compound, symmetry, case, method, remark, result
Pd substituting for one Si atom at a depth of 0.3 Å in Ni/Si-terminated NiSi(111), -, "b < a < c setting, Pd relaxes off-site", rev-vdW-DF2, -, height of Pd above the clean surface's top atoms -0.02 Å; displacement of Pd from the lattice site 0.86 Å; distance from Pd to the nearest Ni 2.49 Å; distance from Pd to the nearest Si 2.51 Å; Bader charge of Pd -0.31 e; largest displacement of a host atom 0.30 Å
single-electron reduction of the [Co(C2H6O7P2)(H2O)4]⁺ cation to its neutral form in water, -, "ligand, in any protonation state: 1-hydroxyethane-1,1-diphosphonate", ωB97M-V/SMD//B3LYP-D4 with 12 explicit outer waters, the method's mean absolute error on like measurements is 0.19 V, standard reduction potential vs SHE 1.88 V
aqueous cleavage of the Si-Ge bond of Si(OSiH3)(GeH3)2-GeH3 (a cluster model of SiGe under its native oxide) by water, -, "microsolvated by 3 additional waters, in pure water, direct adduct-free channel", ωB97M-V/SMD//B3LYP-D4, this method missed its lab check, "Gibbs energy of the reactant complex relative to the separated reactants (25 °C) 25.3 kJ/mol; Gibbs energy of the first transition state relative to the separated reactants (Si-O forms, Si-Ge breaks and H transfer, 25 °C) 86.2 kJ/mol; Gibbs energy of the intermediate relative to the separated reactants (with the bond broken and a new group on the center, 25 °C) 68.5 kJ/mol; Gibbs energy of the second transition state relative to the separated reactants (2 H transfers, 25 °C) 75.4 kJ/mol; Gibbs energy of the product complex relative to the separated reactants (25 °C) -61.0 kJ/mol"
reaction Rh(CH2CHCHCH2)(Cp)* + O* → Rh(CH2CHCCH2)(Cp)* + OH* on Rh(111), -, -, r2SCAN+rVV10//rev-vdW-DF2, the same calculation in rev-vdW-DF2 missed its lab check; the slab's lower magnetic state isn't used, activation barrier from the separately adsorbed reactants 1.71 eV
NiAl, Pm-3m, Ru on Ni's site, optB86b-vdW on r2SCAN geometries, not checked against measurements, solution energy (against bulk Ru and bulk Ni) 0.08 eV
bare m-WO3(001) surface, -, "ligand transfer O* + SF4 → O-SF3* + F*, which hands F to a top W atom (originally bonded to 5 O), surface unit cell of 1.08 nm²", r2SCAN+rVV10, -, F-W distance at the transition state (a bond that the reaction forms) 2.10 Å; S-O distance at the transition state (a bond that the reaction forms) 2.02 Å; S-F distance at the transition state (a bond that the reaction breaks) 2.11 Å; lower bound on the transition state's imaginary frequency 236 cm-1
(0001) face of ruthenium with 25% of its hcp hollows filled by oxygen in a 2×2 superstructure, -, "Cl atom (bonded to 3 Ru of the surface) of reacted HCl (split into Cl (on Ru) and H (on Ru)), adsorbed at an areal density of 0.99/nm²", RPBE ΔSCF on r2SCAN+rVV10 geometries, other products may be lower, "core-level Cl 2p3/2 binding energy (from the Fermi level, calibrated to one measured line) 198.60 eV"
zeta-niobium pentoxide, -, Ti atom occupying a Nb lattice site, DFT (r2SCAN), -, "distance from the Ti atom to its nearest neighbour, O (charge +3) 1.82 Å; displacement of the Ti atom from the lattice site (charge +3) 0.47 Å; distance from the Ti atom to its nearest neighbour, O (charge +2) 1.85 Å; displacement of the Ti atom from the lattice site (charge +2) 0.52 Å"
tetragonal MgAl2 intermetallic, "I4_1/amd, no. 141", -, RPBE, not checked against measurements, Fermi surface area summed over both spins 40.1 Å⁻²; mean Fermi velocity 11.8 ×10⁵ m/s; density of states at the Fermi level 0.423 states/(eV atom)
fluorite-type cobalt disilicide, "Fm-3m, no. 225", Sb atom occupying a Co lattice site, RPBE, not checked against measurements, isotropic principal value of the elastic dipole (positive if it expands the crystal) 23.5 eV
cubic ruthenium monosilicide, "Pm-3m, no. 221", "H trapped at a vacancy of Ru, hydrogen with 1 Ru and 4 Si in its coordination shell", r2SCAN+rVV10 on rescaled r2SCAN geometries, not checked against measurements, "binding energy of interstitial H to the vacancy (positive if they attract, without zero-point energy) 1.03 eV; binding energy of interstitial H to the vacancy (positive if they attract, with zero-point energy from r2SCAN) 1.06 eV"
AlEt3 adsorbed on a free monolayer of MoS2, -, "coverage 0.72 per nm², intact", RPBE-D3//r2SCAN+rVV10, "not checked against measurements; counts from the monomer, though the vapour can be largely dimers", adsorption energy (negative if bound) -0.83 eV
rock-salt TiN, Fm-3m, Pt on Ti's site, DFT (r2SCAN), not checked against measurements, relaxation volume 6.7 Å³; slope of the formation energy with tensile biaxial strain in the (001) plane (minimum over orientations) -219 meV/%; slope of the formation energy with tensile biaxial strain in the (001) plane (maximum over orientations) -146 meV/%; slope of the formation energy with tensile strain under uniaxial stress along [100] (minimum over orientations) -119 meV/%; slope of the formation energy with tensile strain under uniaxial stress along [100] (maximum over orientations) -60 meV/%
"SiO2 (amorphous, 4.1 surface OH per nm²)", -, "Mo atom (in C8H25MoN4; bonded to 4 N, and to 2 O of the surface) of reacted Mo(NMe2)4 (turned into C8H25MoN4 (with H from the slab, on O)), adsorbed at an areal density of 0.69/nm²", HSE06 ΔSCF on r2SCAN+rVV10 geometries, "not checked against measurements; one small patch, and a learned potential made the glass; the surface is metastable, as it has a lower form; other products may be lower; less sure for a transition metal in a compound", core-level Mo 3d5/2 binding-energy shift (relative to Mo bonded to 4 N in gaseous Mo(NMe2)4) 0.35 eV
non-crystalline In–Ga–Zn oxide with [In]:[Ga]:[Zn] = 3:1:1, -, "O atom (bonded to 4 In; 2.87 Å from the defect) at an O vacancy holding two H (charge +2; as one H on metal and a hydroxyl; the missing O was bonded to 3 In and 1 Ga; nearest metals Ga at 1.7 Å, In at 2.3 Å, In at 2.6 Å, In at 2.9 Å and In at 3.3 Å)", DFT (r2SCAN), "not checked against measurements; a learned potential made the glass; without the cell's charged background, about 0.2 eV higher per unit of positive charge; with the core hole its sign may differ", initial-state O 1s binding-energy shift (relative to its element's mean in the defect-free film) 0.51 eV; initial-state O 1s binding-energy shift (relative to the same atom without the defect) 0.12 eV
gas-phase reaction e + Al(CF3)Cl → CF3⁺ + AlCl + 2e, -, -, PBE0-D3(BJ)//ωB97X-D3(BJ), not checked against measurements, thermochemical threshold energy at 0 K 10.37 eV
the gas-phase dissociative electron attachment e⁻ + NbOBr2 → NbOBr⁻ + Br, -, -, CCSD(T)//ωB97X-D3(BJ), not checked against measurements; some of this molecule's thresholds have a large triples correction, thermochemical threshold energy at 0 K 2.45 eV
gas-phase fragmentation of the RuS anion to S⁻ and neutral Ru, -, -, ωB97M-V//ωB97X-D3(BJ), not checked against measurements; an atom's spin-orbit lowering may be too small, dissociation energy at 0 K 3.44 eV
tetragonal P42/nmc ZrO2 with Ga substituting 6.25% of the cation sites and charge-compensating vacancies on 1.56% of the O sites, -, "in-plane lattice fixed to the polar phase's (001) plane at -3% biaxial strain, most stable orientation of this phase, one Zr30Ga2O63 special quasirandom structure", DFT-PBEsol, the same calculation in r2SCAN+rVV10 missed its lab check, "mean static permittivity (at fixed strain) 38.3; static permittivity normal to the film (at fixed strain, with its fourfold axis along the film's normal) 19.6; lowest principal static permittivity (at fixed strain) 19.6; middle principal static permittivity (at fixed strain) 42.5; highest principal static permittivity (at fixed strain) 52.7"
gas-phase reaction ScHCl2 → ScCl2 + H, -, -, a collision-limit estimate on ωB97M(2)//PBE0-D3(BJ), not checked against measurements, log10 of an upper bound on the high-pressure rate constant in s⁻¹ (200 °C) -15.5; log10 of an upper bound on the high-pressure rate constant in s⁻¹ (300 °C) -10.0; log10 of an upper bound on the high-pressure rate constant in s⁻¹ (400 °C) -6.1
non-crystalline In–Ga–Zn oxide with [In]:[Ga]:[Zn] = 1:2:1, -, "Zn atom (bonded to 4 O at 1.93 to 2.35 Å), undefected host, quenched structure no. 1", r2SCAN with semicore states, such values missed their lab check; a learned potential made the glass, quadrupole coupling C_Q of ⁶⁷Zn 39.6 MHz
peracetic acid (PAA) oxidation of the Si–Si bond of the Si model cluster Si(SiH3)(OH)2–SiH3 in aqueous solution, -, "1 M etchant, +3 explicit H2O, multi-step oxidation", PBE0-D3(BJ)/SMD//B3LYP-D4, this method missed its lab check, "Gibbs energy of the reactant complex relative to the separated reactants (25 °C) 8.3 kJ/mol; Gibbs energy of the first transition state relative to the separated reactants (Si-O forms and 3 H transfers, 25 °C) 70.4 kJ/mol; Gibbs energy of the intermediate relative to the separated reactants (adduct, 25 °C) 48.6 kJ/mol; Gibbs energy of the second transition state relative to the separated reactants (2 Si-O bonds form, Si-Si breaks and O-O breaks, 25 °C) 64.1 kJ/mol; Gibbs energy of the product complex relative to the separated reactants (25 °C) -515.6 kJ/mol"
gaseous SiHCl3⁺, -, "doublet, cation of: trichlorosilane (TCS)", ωB97X-D3(BJ), -, largest Cl-Si-H angle 118 degrees
tetragonal P42/nmc ZrO2 co-doped with Ta on 3.12% of cation sites and N on 1.56% of anion sites, -, "fully relaxed, single Zr31TaO63N SQS", DFT (LDA), the same calculation in r2SCAN+rVV10 missed its lab check, mean static permittivity (at fixed strain) 41.4; lowest principal static permittivity (at fixed strain) 20.8; middle principal static permittivity (at fixed strain) 51.4; highest principal static permittivity (at fixed strain) 51.9
gaseous BBr2SiH3, -, -, ωB97X-D3(BJ), -, dipole moment 0.44 D
amorphous In-Zn mixed oxide with a molar In-to-Zn ratio of 1:5, -, "O atom (neighbours Zn at 1.84 Å (which has 3 O), Zn at 1.96 Å (4 O), Zn at 1.99 Å (3 O), Zn at 2.03 Å (4 O); 1.88 Å from the defect) at an O vacancy (charge 0; the missing O was bonded to 1 In and 4 Zn; nearest metals Zn at 1.7 Å, Zn at 1.7 Å, In at 2.3 Å, Zn at 2.3 Å and Zn at 2.4 Å)", HSE06 on r2SCAN geometries, such values missed their lab check; a learned potential made the glass; it may ionize in a larger cell, quadrupole coupling C_Q of ¹⁷O -2.80 MHz; field-gradient asymmetry η 0.36
Ta(NMe2)5 adsorbed on amorphous Al2O3 with 7.2 F per nm², -, molecularly adsorbed at 0.45 per nm², rev-vdW-DF2//r2SCAN+rVV10, "not checked against measurements; partly dissociated, with a bond stretched by over 18%; one small patch, and a learned potential made the glass; the surface is metastable, as it has a lower form; a bond of the surface opens", adsorption energy (negative if bound) -1.78 eV
gas-phase reaction Te(NiPr2)2 → Te(NiPr2) + NiPr2, -, -, ωB97M-V//PBE0-D3(BJ), not checked against measurements, bond dissociation enthalpy at 298 K 163.0 kJ/mol; Gibbs energy of reaction at 298 K and 1 bar 101 kJ/mol; Gibbs energy of reaction at 500 K and 1 bar 57 kJ/mol; Gibbs energy of reaction at 700 K and 1 bar 14 kJ/mol
InP (F-43m) with 6.25% of the P atoms replaced by Ge (1.2×10²¹ cm⁻³), -, "periodic impurity array (q = 0), undoped r2SCAN+rVV10 latt. params., w/o SOC", DFT (r2SCAN), not checked against measurements, spectral weight kept by the unfolded band (at the Fermi surface) 63 %; share of the band on Ge (at the Fermi surface) 16 %; share of the band on the replaced atom before doping (at the Fermi surface) 4.6 %
TS2 for aqueous Si–O hydrolysis of Si(OSiH3)3-OH (SiO2 cluster model) by H2O, -, "3 further explicit waters, in pure water, associative path; at this point: H transfer", B3LYP-D4/C-PCM, -, Si-O distance (bond to the leaving group) 1.676 Å; magnitude of the imaginary frequency 370 cm-1
amorphous In-Ga mixed oxide with a molar In-to-Ga ratio of 3:1, -, "In atom (neighbours O at 2.09, 2.14, 2.14, 2.18, 2.19 and 2.47 Å; nearest metal In at 3.24 Å; 4.74 Å from the defect) at an O vacancy holding one H (charge 0; as H on metal; the missing O was bonded to 2 In and 1 Ga; nearest metals In at 2.0 Å, In at 2.1 Å, In at 3.4 Å, In at 3.5 Å and In at 3.7 Å)", LAK on r2SCAN geometries, a learned potential made the glass; this form is never the stable one in HSE06, net s spin on the atom (in its PAW sphere) 0.002 electrons; net p spin on the atom (in its PAW sphere) 0.001 electrons; net d spin on the atom (in its PAW sphere) 0.001 electrons
gas-phase dissociative electron attachment e⁻ + 1-C6H12 → CH3CH2CHCH2CHCH2 + H⁻, -, parent molecule: 1-hexene, B2GP-PLYP-D3(BJ)//ωB97X-D3(BJ), not checked against measurements, thermochemical threshold energy at 0 K 3.62 eV